- amorphous SiO$_{2}$ with 4.1 OH groups/nm², surface Si atom (bonded to 4 O, and to O of the adsorbate; 1.4 Å below the adsorbate-free surface's top heavy atom) beside intact adsorbed Ti(OMe)4, θ = 0.69 nm⁻²: PBEsol ΔSCF on r2SCAN+rVV10 geometries (remark: its lab check passed, but had no case like this; one small patch, and a learned potential made the glass; the surface is metastable, as it has a lower form) core-level Si 2p3/2 binding energy (from the vacuum level of the adsorbate-free surface, calibrated to one measured line) 108.76 eV, core-level Si 2p3/2 binding-energy shift (relative to the substrate's own line) 0.17 eV
- pristine p(2×2)-reconstructed Si(100) with buckled dimers, surface Si atom (bonded to 3 Si, and to C of the adsorbate; 0.4 Å below the adsorbate-free surface's top heavy atom) beside intact adsorbed CF3COOH, θ = 0.85 nm⁻²: PBEsol ΔSCF on r2SCAN+rVV10 geometries (remark: at best metastable, as a reacted form is lower) core-level Si 2p3/2 binding energy (from the vacuum level of the adsorbate-free surface, calibrated to one measured line) 104.47 eV, core-level Si 2p3/2 binding-energy shift (relative to the substrate's own line) 0.13 eV